Task: estimate the PW91 result for Pt3Au (Pm-3m).
Answer: density of states within about 0.4 eV of the Fermi level 1.084 states/eV per atom and energy of mixing from Pt and Au in the Fm-3m structure 75.06 meV/atom

Task: estimate the LAK result for a Bi_S center in rock-salt cadmium monosulfide (site fraction 1/16) (remark: doubtful: the moment doesn't fit the electron count, so bands are partly filled on this k-mesh).
Answer: net spin moment of the cell 0.778 μB and largest spin moment on one atom 0.280 μB

Task: estimate the GGA-PBEsol result for SnCSi6 (11-20) (R3m) (3.7-Å-thick slab).
Answer: computed band gap 0.18 eV

Q: What does GGA-PBEsol give for SnGeSi (11-20) (P3m1) (hydrogen-terminated film, 4.2 Å thick)?
A: The ionization energy is 4.94 eV.